{"formula": "C₈H₄N₂", "sg": "P2₁/c", "xc": "TASK", "remark": "doubtful", "directionally averaged hole effective mass (harmonic mean) [m0]": 2.591}
{"formula": "AsNi₂GaO₆", "sg": "R3", "xc": "HSE", "ΔEf [eV atom⁻¹]": -1.5}
{"formula": "Mg₄SnS₂Se₃", "sg": "R3̄m", "xc": "GGA-PBEsol", "volume per atom [Å³ per atom]": 20}
{"formula": "Co₄AgRu₅", "sg": "P4/mmm", "case": "constrained to the Co₄AgAl₅ lattice", "xc": "r²SCAN", "computed bandgap [eV]": 0.0}
{"formula": "ZrTeSe₄", "sg": "C2/m", "case": "(100)-plane biaxial strain: +1.5%", "xc": "PET-OMat-S+D3(BJ) (machine-learned potential)", "E_strain [meV atom⁻¹]": 3.758, "mean in-plane stress σ∥ (positive = tensile) [GPa]": 1.524}
{"formula": "TiFe₃Al₂", "sg": "P4/mmm", "case": "(001)-plane biaxial strain: -3.6%", "xc": "PBEsol+SOC", "electronic DOS in a window of about ±0.2 eV centered on the Fermi energy [states/eV per atom]": 0.930, "maximum local spin moment [μB]": 0.923, "largest magnitude of the atomic orbital moment μL [μB]": 0.047}
{"formula": "K₆O₂ClBr", "sg": "Cmmm", "xc": "r²SCAN", "computed bandgap [eV]": 1.5}
{"formula": "LiCdInSe3", "sg": "Cm", "case": "+2% biaxial strain in the (010) plane", "xc": "HSE", "lattice parameter a [angstrom]": 14.39, "unit-cell parameter b [angstrom]": 4.182, "unit cell dimension c [angstrom]": 6.147, "mass density [g/cc]": 4.673, "⟨dNN⟩ [angstrom]": 2.586, "smallest first-neighbour distance of cadmium [angstrom]": 2.638}
{"formula": "Ra₂LaOsO₆", "sg": "Fm3̄m", "xc": "r²SCAN", "lowest photon energy hν with α ≥ 10 μm⁻¹ [eV]": 3.261, "R(589 nm) [%]": 16.98, "real refractive index (589 nm)": 2.402, "optical constant k at λ = 589 nm": 0.001, "real refractive index (193 nm)": 2.810, "optical constant k at λ = 193 nm": 0.952}
{"formula": "Sr₆AsP₂At₃", "sg": "C2/m", "xc": "r²SCANh", "computed bandgap [eV]": 2.4}
{"formula": "C₃Cl₃N₃", "sg": "C2/c", "xc": "rMS-RPBEl", "computed bandgap [eV]": 4.2}
{"formula": "Lu2InSi2", "sg": "Immm", "xc": "PET-OMat-S (machine-learned potential)", "remark": "without LO-TO splitting", "maximum zone-center phonon frequency (no LO-TO splitting) [cm^-1]": 405}